Computed values

We ran DFT (r2SCAN) on Si_Ga at an a-type edge threading dislocation in gallium mononitride (P6$_3$mc) (Burgers vector 1/3⟨11-20⟩, line along [0001], glide plane (1-100), core structure: 8 ring, one defect per 10.4 Å of line) and found that its distance from Si to its nearest atom (at the core, charge +1) is 1.68 Å, its Löwdin charge of Si (at the core, charge +1) is 1.48 e, its distance of its best site from the core's centre (charge +1) is 1.9 Å and its excess Voronoi volume of its best site in the clean core (charge +1) is -8.3 %.

When Si on Mo's site at the 1/2⟨111⟩ edge dislocation in Mo (Im-3m) (Burgers vector 1/2⟨111⟩, line along ⟨112⟩, glide plane (110), one defect per 7.7 Å of line) is calculated with DFT (PBEsol), the distance from Si to its nearest atom (in the bulk) is 2.71 Å and the Löwdin charge of Si (in the bulk) is -0.33 e.

We ran DFT (r2SCAN) on substitutional Si on the Ga site at the Ga-core 30° Shockley partial in gallium monoarsenide (F-43m) (Burgers vector 1/6⟨112⟩, line along ⟨110⟩, glide plane (111), core structure: glide set, with its core atoms paired along the line, one defect per 16.0 Å of line) and found that its distance from Si to its nearest atom (at the core, charge +1) is 2.36 Å, its Löwdin charge of Si (at the core, charge +1) is 0.26 e, its distance of its best site from the core's centre (charge +1) is 0.8 Å and its excess Voronoi volume of its best site in the clean core (charge +1) is -0.4 %.